Computed values

tetragonal MgV2O4 in #141, palladium incorporated on the vanadium sublattice (Pd_V), substitution level 1/8; DFT-PBEsol; D(E) averaged from about 0.4 eV below to about 0.4 eV above EF: 0.556 states/eV per atom; electron spin polarization in an energy window around EF: -5.60 %; total spin magnetic moment of the cell: 1.074 μ_B; largest atomic spin magnetic moment: 1.338 μ_B
9R-barium ruthenium trioxide, magnesium incorporated on the ruthenium sublattice (MgRu) (site 2 of 2), substitution level 1/6; OFR2 (remark: doubtful: the average over energy may be far from the value at the Fermi level itself, and can even change the other way); D(E) averaged from about 0.4 eV below to about 0.4 eV above EF: 0.600 states/eV per atom